| Crystal | Symmetry | Method | Result |
|---|---|---|---|
| C6H16Ag2Br4N2 | P21/c, No. 14 | r²SCAN+rVV10 | hole mass (along b) 2.5 m_e; hole mass (at 3° from c) 4.0 m_e; hole mass (at 3° from the normal to the bc plane) 46 m_e |
| LiTl2IrCl6 | P-3m1 | r²SCAN+rVV10 | hole mass (in the ab plane) 2.1 m_e; hole mass (along c) 3.4 m_e |
| MnTl2Te2 | Ibam, No. 72 | r²SCAN+rVV10 | hole mass (along c) 0.59 m_e; hole mass (along a) 0.74 m_e; hole mass (along b) 2.1 m_e |
| Mn5MgSe6 | C2/m, No. 12 | r²SCAN | hole mass (at 12° from [101]) 0.41 m_e; hole mass (at 12° from [10−1]) 0.46 m_e; hole mass (along b) 0.68 m_e |
| RbYScBr6 | P-31c | r²SCAN+rVV10 | hole mass (in the ab plane) 6.0 m_e; hole mass (along c) 23 m_e |
| Rb3La2NpTe6 | C2/m | r²SCAN+rVV10 | hole mass (at 6° from a) 0.98 m_e; hole mass (along b) 1.7 m_e; hole mass (at 6° from the normal to the ab plane) 4.7 m_e |
| C14H16CuF6N8O6S2 | P-1 | r²SCAN+rVV10 | hole mass (at 8° from [101]) 34 m_e |
| calcium sulfide | P63/mmc, No. 194 | r²SCAN | hole mass (in the ab plane) 0.73 m_e; hole mass (along c) 1.0 m_e |
| AmLa2O5 | C2/c, No. 15 | r²SCAN | hole mass (at 17° from c) 5.2 m_e; hole mass (at 17° from the normal to the bc plane) 19 m_e; hole mass (along b) 25 m_e |
| WSrON2 | Pca21, No. 29 | r²SCAN | hole mass (along c) 0.78 m_e; hole mass (along a) 3.1 m_e; hole mass (along b) 3.4 m_e |
| Cu2FrBrCl2 | P21/m, No. 11 | r²SCAN+rVV10 | hole mass (at 4° from the normal to the bc plane) 4.5 m_e; hole mass (along b) 4.8 m_e; hole mass (at 4° from c) 8.7 m_e |
| PuNiAcO6 | P312, No. 149 | r²SCAN+U | hole mass (in the ab plane) 3.6 m_e; hole mass (along c) 15 m_e |